Computed values

rhombohedral TlSbTe2(0001) deposited on trigonal Mg4Ta2O9(0001) was studied in r2SCAN+rVV10 with HSE06 band edges, where its valence band step from Mg4Ta2O9 to TlSbTe2 equals 3.85 eV.

Fm-3m AgCl(110) on Cmcm CaSO4(001) was studied in r2SCAN+rVV10 with HSE06 band edges, where its valence band step from CaSO4 to AgCl equals 1.89 eV and its conduction band step from CaSO4 to AgCl equals -3.97 eV.

tetragonal AgGaSe2(103) deposited on tetragonal AgInSe2(103) was studied in r2SCAN+rVV10 with HSE06 band edges (remark: not checked against measurements), where its valence band step from AgInSe2 to AgGaSe2 equals 0.00 eV and its conduction band step from AgInSe2 to AgGaSe2 equals 0.50 eV.

cubic Rb2SnCl6(110) deposited on cubic Ca3BiN(110) was studied in r2SCAN+rVV10 with HSE06 band edges, where its valence band step from Ca3BiN to Rb2SnCl6 equals -3.76 eV and its conduction band step from Ca3BiN to Rb2SnCl6 equals -0.69 eV.